First-principles data

HoTi3Sn (I4/mmm) | DFT-r2SCAN (remark: 4f moments left out; the magnetic order is undecided) | largest atomic moment: 0.65 μB | magnetisation: 0.14 T | size of the spin polarisation at Fermi level: 6 %
Ti2Fe3Ga (P63/mmc) | DFT-r2SCAN | largest atomic moment: 2.23 μB | magnetisation: 0.53 T | size of the spin polarisation at Fermi level: 7 %